First-principles data

[PBEsol] tetragonal MgPd2Pt (space group No. 123), +1% (001) biaxial strain: DOS near EF (about ±0.2 eV) = 0.991 states/eV per atom, average electron speed at the Fermi level = 3.687 10⁵ m/s, strain energy = 1.095 meV per atom, half-trace of the in-plane stress tensor (compression negative) = 1.157 GPa